Task: estimate the PET-OMAD-S (machine-learned potential) result for Hf2TaMoSi2 (space group Pmn21, No. 31) (remark: without LO-TO splitting).
Answer: highest Γ-point phonon frequency 401 cm⁻¹

Q: What does LDA give for a (100)-oriented Cs2PtF4Cl2 surface (space group I4/mmm, No. 139) (7.0 Å thick film)?
A: The VBM depth below vacuum is 6.72 eV.

Q: What does TM give for a Ga-for-Al substitution (GaAl) in AuAl (space group Cmcm, No. 63) (1 in every 12 substituted)?
A: The DOS near EF (about ±0.4 eV) is 0.260 states/eV per atom.

Task: estimate the revM11 result for Zn7S6Se (space group Cm, No. 8).
Answer: calculated largest energy gap near the Fermi level 7.980 eV and calculated energy gap between occupied and unoccupied states 7.980 eV

Task: estimate the SevenNet-0 (machine-learned potential) result for Ta4FeRh (space group P4/mcc, No. 124).
Answer: formation energy per atom -0.33 eV per atom

Q: What does r²SCAN give for Cl substituting for O (site 2 of 3) in La2WO6 (space group P21/c) (8.33% Cl)?
A: The total magnetic moment per cell is 1 μB.

Task: estimate the HSE06 result for a Sb-for-Si substitution (SbSi) in Cu2MnSiSe4 (space group I-42m, No. 121) (1 in every 4 substituted) (remark: doubtful: the moment doesn't fit the electron count, so bands are partly filled on this k-mesh).
Answer: calculated largest energy gap near the Fermi level 0.473 eV, calculated energy gap between occupied and unoccupied states 0.000 eV, total magnetic moment per cell 19.5 μB and maximum site-projected spin moment 4.474 μB

Task: estimate the PBEsol result for chromium gallium carbide MAX phase.
Answer: DOS near EF (about ±0.4 eV) 0.902 states/eV per atom

Q: What does r²SCAN give for a (10-11)-oriented La4InGa2 surface (space group R-3m, No. 166) (8.9 Å thick film)?
A: The specific surface energy is 0.83 J m⁻².

Q: What does HSE12+SOC give for a sheet of Pt2SSe2Te (space group P21) (1 layer) (remark: doubtful)?
A: The electron affinity (EA) is 3.67 eV.

Task: estimate the PBEsol result for a neutral Cu vacancy defect (VCu) (11-fold site) in Cu5SnAs (space group P4/mmm, No. 123) (28-atom simulation cell, with respect to the elemental phases).
Answer: energy of formation 0.07 eV

Task: estimate the r²SCAN result for titanium orthosilicate (space group P63mc, No. 186).
Answer: volume 20.5 Å^3/atom

Q: What does r²SCAN give for a (11-20)-oriented Li2NbF6 surface (space group P-31m, No. 162) (9.9 Å thick film)?
A: The calculated bandgap energy is 0.00 eV.

Task: estimate the HISS result for TaCo2Al5 (space group P2/m).
Answer: volume 13.8 Å^3/atom

Task: estimate the r²SCAN+D3(BJ) result for a Se-for-S substitution (SeS) in Nb3S (space group C2, No. 5) (1 in every 8 substituted).
Answer: DOS near EF (about ±0.4 eV) 0.584 states/eV per atom

Task: estimate the r²SCAN+D3(BJ) result for a neutral Nb vacancy defect (VNb) (site 1 of 2) in TaNb2WSe8 (space group Pmm2, No. 25) (48-atom simulation cell).
Answer: average nearest-neighbor outward relaxation at the defect site -0.061 Å and maximum host-atom displacement 0.477 Å

Task: estimate the HSE06 result for InGa2As2Sb (space group I-4m2, No. 119).
Answer: calculated smallest direct gap 0.430 eV and direction-averaged hole mass mh (harmonic mean) 0.074 m_e

Q: What does r²SCAN+D3(BJ) give for HgGaTeI (space group P3m1)?
A: The B0 is 22 GPa.

Q: What does PBEsol give for a (110)-oriented half-Heusler TiIrAs surface (10.4 Å thick film)?
A: The vacuum work function is 4.24 eV.

Q: What does LDA give for the (11-20) surface of InAlPSb (space group R3m) (6.3 Å film)?
A: The VBM depth below vacuum is 5.15 eV.

Q: What does HSE06 give for a (0001)-cut slab of Ca3Mg4Y2 (≈10-Å-thick layer, indices in the ordered crystal's lattice basis)?
A: The calculated bandgap energy is 0.00 eV.

Q: What does r²SCAN give for a (100)-oriented ThAsS surface (space group P4/nmm, No. 129) (6.0 Å thick film)?
A: The DOS near EF (about ±0.2 eV) is 0.355 states/eV per atom.

Task: estimate the r²SCAN result for a (11-20)-oriented In3Ga2P4Sb surface (space group R3m, No. 160) (4.1 Å thick film).
Answer: specific surface energy 0.44 J m⁻²

Q: What does r²SCAN give for Sn substituting for Ga in LaYGa2 (space group P4/mmm) (1 in 16)?
A: The lattice parameter along the a axis is 3.683 Å, the unit cell dimension c is 7.349 Å, the average distance from the impurity site to the 13 nearest atoms is 3.394 Å and the ΔV_atom/V_atom is 1.109 %.

Q: What does r²SCAN+D3(BJ) give for Rb2NaRuF6 (space group Fm-3m, No. 225)?
A: The formation energy per atom is -2.66 eV per atom.

Task: estimate the r²SCAN result for In substituting for Zr (15-fold site) in Mn5Si3-type Zr5Si3 (space group P63/mcm) (1 in 20).
Answer: DOS near EF (about ±0.4 eV) 0.516 states/eV per atom

Task: estimate the r²SCAN result for Pb substituting for Ga in Cu2Ga2S3Te (space group C2) (1 in 8).
Answer: lattice parameter along the a axis 12.42 Å, cell parameter along the b axis 5.522 Å, unit cell dimension c 5.517 Å, average distance from the impurity site to the 4 nearest atoms 2.780 Å and ΔV_atom/V_atom 2.758 %

Q: What does PET-OMAD-S (machine-learned potential) give for CsLiMgS2 (space group I-4m2) (remark: without LO-TO splitting)?
A: The highest Γ-point phonon frequency is 402 cm⁻¹.

Task: estimate the LDA result for MgIrAgIn (space group F-43m, No. 216).
Answer: calculated bandgap energy 0.00 eV

Q: What does r²SCAN give for the (001) surface of CaPdIn2 (space group Cmcm) (11.6 Å film)?
A: The calculated bandgap energy is 0.00 eV.

Q: What does r²SCAN+rVV10 give for a (11-20)-oriented ScMoO2 surface (space group R-3m, No. 166) (6.0 Å thick film)?
A: The DOS near EF (about ±0.2 eV) is 0.229 states/eV per atom.

Task: estimate the HSE06+D3(BJ) result for Bi substituting for Sn (site 2 of 4) in Sn2S3Te (space group Pm) (1 in 8).
Answer: DOS near EF (about ±0.4 eV) 0.163 states/eV per atom